In-Ga-Zn oxide (amorphous, 4:1:1 metal atomic ratio), O atom (bonded to 3 In and 1 Ga; 3.22 Å from the defect) at interstitial H (charge -1; as a hydroxyl; nearest metals In at 2.3 Å, Zn at 2.4 Å, In at 2.5 Å, Zn at 2.5 Å and In at 2.7 Å) by DFT-r2SCAN (remark: not checked against measurements; a learned potential made the glass; it may ionize in a larger cell; metals trap two of the electrons, and in HSE06 such forms are almost never as stable as charge +1; without the cell's charged background, about 0.2 eV higher per unit of positive charge; with the core hole its sign may differ) → initial-state O 1s binding-energy shift (relative to its element's mean in the defect-free film) -0.06 eV, initial-state O 1s binding-energy shift (relative to the same atom without the defect) -0.12 eV
a-InGaZnO<sub>4</sub> obtained at a quenching rate of 3 K ps⁻¹, O atom (bonded to 2 In and 1 Ga; 2.94 Å from the defect) at an O vacancy holding one H (charge +1; as H on metal; the missing O was bonded to 3 In and 1 Zn; nearest metals Zn at 2.0 Å, In at 2.0 Å, In at 2.7 Å, In at 3.1 Å and Ga at 3.3 Å) by DFT-r2SCAN (remark: not checked against measurements; a learned potential made the glass; without the cell's charged background, about 0.2 eV higher per unit of positive charge; with the core hole its sign may differ) → initial-state O 1s binding-energy shift (relative to its element's mean in the defect-free film) 0.19 eV, initial-state O 1s binding-energy shift (relative to the same atom without the defect) 0.00 eV
amorphous InGaO_x (In/Ga = 1/1), O atom (bonded to 1 In and 2 Ga; 3.98 Å from the defect) at an O vacancy holding one H (charge +1; as H on metal; the missing O was bonded to 3 In; nearest metals In at 2.0 Å, In at 2.1 Å, In at 2.5 Å, Ga at 3.2 Å and In at 3.5 Å) by DFT-r2SCAN (remark: not checked against measurements; a learned potential made the glass; without the cell's charged background, about 0.2 eV higher per unit of positive charge; with the core hole its sign may differ) → initial-state O 1s binding-energy shift (relative to its element's mean in the defect-free film) -0.20 eV, initial-state O 1s binding-energy shift (relative to the same atom without the defect) -0.03 eV
amorphous InGaO_x (In/Ga = 3/1), O atom (bonded to 4 In; to 3 In without the defect; 2.66 Å from the defect) at an O vacancy holding two H (charge +2; as one H on metal and a hydroxyl; the missing O was bonded to 3 In; nearest metals In at 1.8 Å, In at 2.2 Å, In at 2.3 Å, In at 3.7 Å and In at 3.7 Å) by DFT-r2SCAN (remark: not checked against measurements; a learned potential made the glass; without the cell's charged background, about 0.2 eV higher per unit of positive charge; with the core hole its sign may differ) → initial-state O 1s binding-energy shift (relative to its element's mean in the defect-free film) 0.53 eV, initial-state O 1s binding-energy shift (relative to the same atom without the defect) 0.57 eV
In-Ga-Zn oxide (amorphous, 1:3:2 metal atomic ratio), O atom (bonded to 2 Ga and 1 Zn; 2.91 Å from the defect) at an O vacancy holding one H (charge +1; as H on metal; the missing O was bonded to 1 In, 1 Ga and 2 Zn; nearest metals Ga at 1.8 Å, Zn at 1.9 Å, In at 2.4 Å, Zn at 2.6 Å and Ga at 3.6 Å) by DFT-r2SCAN (remark: not checked against measurements; a learned potential made the glass; without the cell's charged background, about 0.2 eV higher per unit of positive charge; with the core hole its sign may differ) → initial-state O 1s binding-energy shift (relative to its element's mean in the defect-free film) 0.31 eV, initial-state O 1s binding-energy shift (relative to the same atom without the defect) -0.11 eV
amorphous InGaO_x (In/Ga = 1/2), O atom (bonded to 3 Ga; 2.44 Å from the defect) at an O vacancy holding one H (charge +1; as H on metal; the missing O was bonded to 2 In and 2 Ga; nearest metals Ga at 1.8 Å, Ga at 2.2 Å, In at 2.3 Å, In at 2.7 Å and Ga at 3.5 Å) by DFT-r2SCAN (remark: not checked against measurements; a learned potential made the glass; includes a lasting rearrangement of the glass; without the cell's charged background, about 0.2 eV higher per unit of positive charge; with the core hole its sign may differ) → initial-state O 1s binding-energy shift (relative to its element's mean in the defect-free film) 0.04 eV, initial-state O 1s binding-energy shift (relative to the same atom without the defect) -0.21 eV
amorphous InGaO_x (In/Ga = 1/5), O atom (bonded to 3 Ga; 2.65 Å from the defect) at an O vacancy holding two H (charge 0; as two H on metals; the missing O was bonded to 3 Ga; nearest metals Ga at 2.0 Å, Ga at 2.0 Å, Ga at 2.5 Å, Ga at 3.2 Å and Ga at 3.6 Å) by DFT-r2SCAN (remark: not checked against measurements; a learned potential made the glass; with the core hole its sign may differ) → initial-state O 1s binding-energy shift (relative to its element's mean in the defect-free film) -0.12 eV, initial-state O 1s binding-energy shift (relative to the same atom without the defect) -0.31 eV
In-Ga-Zn oxide (amorphous, 5:1:6 metal atomic ratio), O atom (neighbours Ga at 1.86 Å (which has 4 O), Zn at 1.99 Å (4 O), Zn at 2.00 Å (5 O), In at 2.42 Å (6 O); 2.08 Å from the defect) at an O vacancy (charge +2; the missing O was bonded to 2 In and 2 Zn; nearest metals Zn at 2.3 Å, In at 2.4 Å, Zn at 2.5 Å, In at 2.6 Å and Zn at 3.0 Å) by DFT-r2SCAN (remark: not checked against measurements; a learned potential made the glass; without the cell's charged background, about 0.2 eV higher per unit of positive charge; with the core hole its sign may differ) → initial-state O 1s binding-energy shift (relative to its element's mean in the defect-free film) 0.41 eV, initial-state O 1s binding-energy shift (relative to the same atom without the defect) 0.91 eV
amorphous In-Ga-Zn oxide (In:Ga:Zn = 1:1:4), O atom (neighbours Zn at 1.92 Å (which has 4 O), Zn at 1.97 Å (4 O), In at 2.09 Å (4 O), In at 2.34 Å (6 O); 2.88 Å from the defect) at an O vacancy holding one H (charge +1; as H on metal; the missing O was bonded to 1 In, 1 Ga and 2 Zn; nearest metals Ga at 1.9 Å, Zn at 2.0 Å, In at 2.5 Å, Zn at 2.6 Å and Zn at 3.3 Å) by DFT-r2SCAN (remark: not checked against measurements; a learned potential made the glass; without the cell's charged background, about 0.2 eV higher per unit of positive charge; with the core hole its sign may differ) → initial-state O 1s binding-energy shift (relative to its element's mean in the defect-free film) 0.28 eV, initial-state O 1s binding-energy shift (relative to the same atom without the defect) 0.31 eV
In-Ga-Zn oxide (amorphous, 2:1:1 metal atomic ratio), O atom (bonded to 2 In and 1 Zn; to 2 In and 1 Ga without the defect; 2.14 Å from the defect) at an O vacancy (charge +2; the missing O was bonded to 2 In and 2 Zn; nearest metals Zn at 1.8 Å, Zn at 2.1 Å, In at 2.3 Å, In at 2.7 Å and Ga at 3.3 Å) by DFT-r2SCAN (remark: not checked against measurements; a learned potential made the glass; includes a lasting rearrangement of the glass; without the cell's charged background, about 0.2 eV higher per unit of positive charge; with the core hole its sign may differ) → initial-state O 1s binding-energy shift (relative to its element's mean in the defect-free film) -0.20 eV, initial-state O 1s binding-energy shift (relative to the same atom without the defect) 0.07 eV
non-crystalline In<sub>2</sub>O<sub>3</sub>, O atom (bonded to 4 In; 3.21 Å from the defect) at interstitial H (charge -1; as H on metal; nearest metals In at 1.8 Å, In at 1.9 Å, In at 3.2 Å, In at 3.3 Å and In at 3.4 Å) by DFT-r2SCAN (remark: not checked against measurements; a learned potential made the glass; usually not the lowest form at this charge; includes a lasting rearrangement of the glass; without the cell's charged background, about 0.2 eV higher per unit of positive charge; with the core hole its sign may differ) → initial-state O 1s binding-energy shift (relative to its element's mean in the defect-free film) 0.07 eV, initial-state O 1s binding-energy shift (relative to the same atom without the defect) 0.12 eV
amorphous In-Ga-Zn oxide (In:Ga:Zn = 1:1:2), O atom (bonded to 2 In and 1 Ga; 3.72 Å from the defect) at interstitial H (charge +1; as a hydroxyl; nearest metals Ga at 2.4 Å, Zn at 2.5 Å, Zn at 2.6 Å, Zn at 2.8 Å and Ga at 2.9 Å) by DFT-r2SCAN (remark: not checked against measurements; a learned potential made the glass; without the cell's charged background, about 0.2 eV higher per unit of positive charge; with the core hole its sign may differ) → initial-state O 1s binding-energy shift (relative to its element's mean in the defect-free film) 0.08 eV, initial-state O 1s binding-energy shift (relative to the same atom without the defect) -0.01 eV
In-Ga-Zn oxide (amorphous, 10:1:1 metal atomic ratio), O atom (bonded to 2 In and 1 Zn; 3.02 Å from the defect) at an O vacancy holding two H (charge 0; as two H on metals; the missing O was bonded to 3 In; nearest metals In at 1.7 Å, In at 2.3 Å, In at 2.3 Å, In at 3.1 Å and In at 3.6 Å) by DFT-r2SCAN (remark: not checked against measurements; a learned potential made the glass; with the core hole its sign may differ) → initial-state O 1s binding-energy shift (relative to its element's mean in the defect-free film) -0.57 eV, initial-state O 1s binding-energy shift (relative to the same atom without the defect) -0.07 eV
In-Ga-Zn oxide (amorphous, 2:2:1 metal atomic ratio), O atom (bonded to 1 In and 2 Ga; to 1 In and 3 Ga without the defect; 3.03 Å from the defect) at interstitial H (charge -1; as a hydroxyl; nearest metals In at 2.6 Å, Ga at 2.7 Å, In at 2.8 Å, In at 2.9 Å and In at 2.9 Å) by DFT-r2SCAN (remark: not checked against measurements; a learned potential made the glass; the structure isn't a minimum in HSE06; metals trap two of the electrons, and in HSE06 such forms are almost never as stable as charge +1; includes a lasting rearrangement of the glass; without the cell's charged background, about 0.2 eV higher per unit of positive charge; with the core hole its sign may differ) → initial-state O 1s binding-energy shift (relative to its element's mean in the defect-free film) 0.10 eV, initial-state O 1s binding-energy shift (relative to the same atom without the defect) 0.02 eV
In-Ga-Zn oxide (amorphous, 3:1:2 metal atomic ratio), O atom (bonded to 2 In and 2 Zn; 3.49 Å from the defect) at an O vacancy (charge 0; the missing O was bonded to 1 In, 2 Ga and 1 Zn; nearest metals In at 1.7 Å, Ga at 2.0 Å, Zn at 2.1 Å, Ga at 2.2 Å and In at 3.7 Å) by DFT-r2SCAN (remark: not checked against measurements; a learned potential made the glass; it may ionize in a larger cell; with the core hole its sign may differ) → initial-state O 1s binding-energy shift (relative to its element's mean in the defect-free film) 0.25 eV, initial-state O 1s binding-energy shift (relative to the same atom without the defect) 0.12 eV
amorphous In-Ga-Zn oxide (In:Ga:Zn = 3:1:1), O atom (bonded to 3 In; 3.94 Å from the defect) at an O vacancy (charge +2; the missing O was bonded to 2 In and 2 Zn; nearest metals In at 2.0 Å, Zn at 2.3 Å, Zn at 2.3 Å, In at 3.0 Å and Zn at 3.4 Å) by DFT-r2SCAN (remark: not checked against measurements; a learned potential made the glass; includes a lasting rearrangement of the glass; without the cell's charged background, about 0.2 eV higher per unit of positive charge; with the core hole its sign may differ) → initial-state O 1s binding-energy shift (relative to its element's mean in the defect-free film) 0.00 eV, initial-state O 1s binding-energy shift (relative to the same atom without the defect) 0.12 eV